reaction Ti(N(CH3)2)2Cl2* + H* → Ti(N(CH3)2)Cl2* + HN(CH3)2* on Si/Ti-terminated C54-TiSi2(131) (axes a < b < c)
functional: rev-vdW-DF2
Ti-N distance in the transition state (breaking bond): 3.41 Å
N-H distance in the transition state (forming bond): 1.58 Å
magnitude of the transition state's imaginary frequency (rigid slab): 782 cm-1
net Bader charge on the adsorbate in the transition state: -0.79 e
zero-point correction to the forward barrier: -0.06 eV